Computed values

r²SCAN+rVV10 gives the ligand transfer F* + Zn(C2H5)2 → C2H5* + ZnF(C2H5), which hands C2H5 to a top Al atom (originally bonded to 4 F and 2 O) on amorphous form of AlOF (periodic surface cell, 1.39 nm² in area) (remark: one site of one small amorphous model; the starting site has a lower form) a r(C-Al) at the TS, bond formed of 2.13 Å, a r(Zn-F) at the TS, bond formed of 2.14 Å, a zinc-carbon distance in the transition-state geometry, for the bond that breaks of 2.19 Å, a F-Al distance at the transition state, a bond that the reaction breaks, shorter of two of 1.71 Å, a F–Al distance at the saddle point, longer of two bonds broken by the reaction of 2.43 Å and an ω_imag at the TS, lower bound on its absolute value of 38 1/cm.